Simulation summary

non-crystalline Al2O3 with 7.2 F atoms per square nanometre, ligand transfer F* + GeCl4 → Cl* + GeFCl3, which hands Cl to a top Al atom (originally bonded to 2 O and 2 F), surface area of 1.11 nm² per cell by ωB97M-V//r²SCAN+rVV10 (remark: not checked against measurements; one patch of a glass that a learned potential made; the surface is metastable, as it has a lower form) → adsorption energy before reaction (negative if bound) -0.63 eV, reaction energy (from the separated reactants to the separated products) 0.30 eV, reaction energy (from the separated reactants to the adsorbed products, before desorption) -0.08 eV, desorption energy of the gaseous product 0.39 eV